First-principles data

crystal	symmetry	case	theory	remark	bulk modulus [GPa]	observed
Fe7Co	No. 139	-	SevenNet-0 (machine-learned potential)	-	94	-
BaSrMg5Cu5	No. 47	-	PET-OMat-S (machine-learned potential)	-	42	-
FePt6Au	No. 139	-	EAM (force field)	-	275	-
Ir2Rh4Al3Sn3	No. 47	-	PBEsol	-	192	-
PuAsTe	P4/nmm	-	SevenNet-l3i5 (machine-learned potential)	doubtful: it relaxed to a cell whose proportions differ from the given one's by over 8%	69	-
InSeS	C2/m	-	LDA	-	54	-
BaCa3Se4	No. 65	-	HSE06	-	47	-
YCuAlGa	No. 36	-	HSE06	-	86	-
Rh7Ni2	No. 162	-	r2SCAN	-	250	-
ZrFeC2	No. 129	-	r2SCAN	-	266	-
Lu3Pb7	No. 65	-	r2SCAN	-	56	-
SrPb2Te2Se	No. 71	-	PET-OMat-S (machine-learned potential)	-	39	-
MnGa2	No. 139	-	PBEsol	-	146	-
TlVF6	R-3	on the lattice of TlCrF6	HSE06	doubtful	36	-
HfSn3S4Te4	No. 5	-	MACE-MPA-0 (machine-learned potential)	-	26	-
BaLa5Se8	No. 82	at the lattice parameters of BaLa5S8	r2SCAN	-	101	-
Hg5ZnS4Te2	No. 156	-	Stillinger-Weber (force field)	-	65	-
CoCu3	No. 139	-	LDA	-	203	-
Sc3In3TiSe8	No. 166	-	MACE-MPA-0 (machine-learned potential)	-	31	-
TaPt2	Fd-3m	-	MACE-MPA-0 (machine-learned potential)	-	237	-
NbC	No. 225	at the lattice parameters of HfC	LDA	-	229	NbC (Fm-3m): bulk modulus 307 GPa (initial value from lattice parameter compression, shock-based marker pressure scale, high-pressure X-ray diffraction)
CaInBr6	No. 225	-	PET-MAD-S 1.6 (machine-learned potential)	-	22	-
K2GeBr6	No. 87	-	PBEsol	-	14	-
CaLa2IrO6	No. 148	-	MACE-MPA-0 (machine-learned potential)	-	105	-